DFT results

Q: What does HISS give for a Ge dangling bond (backed by two Si and one Ge) near the interface of SiO2 on relaxed Si0.75Ge0.25(001) (1.4 Å into the Si0.75Ge0.25 from interface 1, total charge +1, reaction: Ge-H + H on an anion → bare Ge + H2) (remark: one path at one site in one model; the reactants have a lower arrangement; the same calculation in HSE06 missed its lab check)?
A: The energy of the reaction's starting state measured from an isolated uncharged dangling bond, H<sub>2</sub> in vacuum and a hole at the Si<sub>0.75</sub>Ge<sub>0.25</sub> valence-band top is 0.03 eV.